| Crystal | Space group | Case | Functional | Remark | Result |
|---|---|---|---|---|---|
| FeIr₂Mg | #225 | (110) face, 4.3 Å film | PBEsol+SOC | - | surface energy 1.77 J/m² |
| MnNb₂Si₂ | #127 | - | HSE06 | not the ground state; doubtful: it includes the strain energy of another functional's geometry | formation energy -0.61 eV per atom |
| NiPtTiZn | #119 | (100) face, 7.6 Å film | PBEsol | - | surface energy 2.23 J/m² |
| AgAlCd₂O₄ | #121 | (100) face, 7.6 Å film | r²SCAN+rVV10 | - | electron affinity 6.13 eV |